Simulation summary

formula, space group, system, theory, remark, electron band mass [m0], expt.
ilmenite sodium antimonate, "R-3, rhombohedral", -, DFT-PBE, -, 0.39, -
SnGeSSe, -, "sheet, -1% uniaxial strain along a shortest lattice vector", DFT-PBEsol, -, 0.17, -
LaScO3, R-3c, at 2 GPa, DFT-PBE, -, 1.14, -
In3ScO6, "R-3, rhombohedral", "50% unlike-species pairs, R-3 ordering", DFT-PBE, -, 0.25, -
LuGaAl2O6, "R3, rhombohedral", -, DFT-PBE, -, 0.37, -
Pb2SnTiO6, R3m, -1.6% uniaxial strain along [0001], DFT-PBE, -, 0.86, -
CdMnSe2, Cm, -, DFT-r2SCAN, -, 0.18, -
ordered Sn0.5Ge0.5Se0.75Te0.25, "Pm, monoclinic", -, DFT (LDA), -, 0.27, -
Sb6Se2Te7, "C2/m, monoclinic", -, r²SCAN+D3(BJ), -, 0.13, -
Hf3N2O3, "Cmcm, orthorhombic", under 2 GPa pressure, rSCAN, doubtful: the result may have an error that comes from the set-up or the analysis, 1.27, -
rock-salt BaS, Fm-3m, "+1.5% biaxial strain in the (001) plane, other dimensions held", DFT-PBE, doubtful, 0.45, -
ordered Mg0.2Zn0.8Se0.2Te0.8, "Imm2, orthorhombic", uniaxial [001] strain of -2.4%, DFT-PBE, -, 0.10, -
YInN2, "R-3m, rhombohedral", -, DFT-PBE, -, 0.17, -
In2Ga3Sb3N8, "Pm, monoclinic", -, rSCAN, doubtful: the gap is so narrow that the bands may be inverted, 0.37, -
SrSnHfZrO6, "R3m, rhombohedral", under biaxial strain of -0.5% in the (0001) plane, DFT-PBE, doubtful, 0.90, -
bismuth antimonate, "Cmmm, orthorhombic", -, TPSS, -, 0.37, -
PbCl2, -, "sheet, on the lattice of PbBr2", DFT-PBE, -, 0.45, -
ordered Hf0.5Zr0.5O2, "Pban, orthorhombic", -, MS2, -, 0.86, -
Pb3ZrTi2O9, "Pmm2, orthorhombic", -, DFT-r2SCAN, doubtful, 1.22, -
Ge3Si7, I-4m2, -, optB88-vdW, -, 0.27, -
Pb3SnTi2O9, "Cmmm, orthorhombic", -, LAK, doubtful, 3.44, -
BeZn3S4, P3m1, -, DFT-PBEsol, -, 0.21, -
KYHf2O6, "Amm2, orthorhombic", -, DFT-PBEsol, doubtful, 1.10, -
BaMgOTe, "R3m, rhombohedral", -, optB86b-vdW, -, 0.23, -
ordered Si1.5Ge1.5N4, "Pm, monoclinic", under biaxial strain of -1.2% in the (001) plane, DFT-PBE, -, 0.38, -
NaHSO4, P21/c, -, SCAN, -, 0.54, -
Ga2AlN3, "P3m1, trigonal", -, DFT-PBE, -, 0.19, -
ordered ZnS0.6Se0.4, "R3m, rhombohedral", under 1 GPa pressure, PBEsol+D3(BJ), -, 0.16, -
Sc3InAlN5, R3m, +2% uniaxial strain along [1-100], DFT-PBE, doubtful, 0.47, -
hexagonal cadmium sulphide, -, shear strain of +2.25% between the [11-20] and [0001] directions, DFT (LDA), -, 0.11, unstrained CdS (P63mc): electron mass 0.2 m_e (0 K)
NaLi2CuTiSe4, "P-42m, tetragonal", -, rVV10, -, 1.14, -
YInAlN3, "Imm2, orthorhombic", -, DFT-PBE, -, 0.15, -